Computed values

When an interstitial Pt atom (Pt_{i}) in wurtzite BeO is calculated with DD-RSH-CAM, the nearest-neighbour Pt–O distance, charge state +4 is 1.93 Å, the nearest-neighbour Pt–O distance, charge state +3 is 1.95 Å, the nearest-neighbour Pt–O distance, charge state +2 is 1.88 Å, the nearest-neighbour Pt–O distance, charge state +1 is 1.87 Å, the nearest-neighbour Pt–O distance, charge state 0 is 1.89 Å and the nearest-neighbour Pt–Be distance, charge state -2 is 2.02 Å.
When a Pt-for-Ta substitution (PtTa) in orthorhombic SrBi2Ta2O9 (Cmc21) is calculated with HSE06, the nearest-neighbour Pt–O distance, charge state 0 is 1.89 Å, the Pt displacement from the ideal lattice site, charge state 0 is 0.10 Å, the nearest-neighbour Pt–O distance, charge state -1 is 1.98 Å, the Pt displacement from the ideal lattice site, charge state -1 is 0.10 Å, the nearest-neighbour Pt–O distance, charge state -3 is 2.00 Å and the Pt displacement from the ideal lattice site, charge state -3 is 0.05 Å.